DFT results

According to SevenNet-l3i5+D3(BJ) (machine-learned potential), MgCdGe2O6 (R3, #146) has a G_Hill of 69.71 GPa, a Young's modulus (Voigt–Reuss–Hill average) of 182.9 GPa, a single-crystal elastic constant C11 of 309.8 GPa, a single-crystal elastic constant C12 of 139.8 GPa, a single-crystal elastic constant C13 of 86.82 GPa and a single-crystal elastic constant C33 of 237.5 GPa.